{"compound": "MoO2Cl2", "system": "sheet", "method": "HLE16", "electron affinity [eV]": 7.77}
{"compound": "tetragonal MnTl₂SiSe₄", "space_group": "I-42m", "system": "(100) slab, 11.9 Å thick film", "method": "DFT-PBEsol", "remark": "not the ground state", "electron affinity [eV]": 5.04}
{"compound": "cubic Cs₂PoAt₆", "space_group": "Fm-3m", "system": "(111) slab, 13.8 Å thick film", "method": "TASK", "electron affinity [eV]": 3.69}
{"compound": "orthorhombic LaPTe", "space_group": "Pnma", "system": "(010) slab, 8.0 Å thick film", "method": "DFT-r2SCAN", "electron affinity [eV]": 4.34}
{"compound": "orthorhombic Ca₂MgSbBi", "space_group": "Cmc2₁", "system": "(010) slab, 8.7 Å thick film", "method": "DFT-r2SCAN", "electron affinity [eV]": 2.61}
{"compound": "hexagonal BiAgCa", "space_group": "P6₃mc", "system": "(10-10) slab, 4.2 Å thick film", "method": "DFT-r2SCAN", "electron affinity [eV]": 3.51}
{"compound": "trigonal CdTlSbCl₆", "space_group": "P312", "system": "(11-20) slab, 3.4 Å thick film", "method": "HSEsol", "electron affinity [eV]": 4.14}
{"compound": "orthorhombic IrBaP", "space_group": "Cmce", "system": "(010) slab, 7.7 Å thick film", "method": "DFT-HSE06", "remark": "doubtful", "electron affinity [eV]": 3.79}
{"compound": "tetragonal ZnBeGe₂As₄", "space_group": "I-4", "system": "(100) slab, 11.0 Å thick film", "method": "SOGGA", "electron affinity [eV]": 4.29}
{"compound": "hexagonal GeI₂ (germanium diiodide)", "space_group": "P6₃mc", "system": "sheet, 1 layer thick", "method": "HSEsol", "electron affinity [eV]": 3.58}
{"compound": "scheelite-type lutetium orthovanadate", "system": "(101) slab, 13.5 Å thick film", "method": "WC", "electron affinity [eV]": 3.05}
{"compound": "InN (indium(III) nitride)", "system": "(10-10) slab, 12.3 Å thick film", "experiment": "InN (P63mc): electron affinity 5.7 eV", "method": "DFT (LDA)", "electron affinity [eV]": 5.27}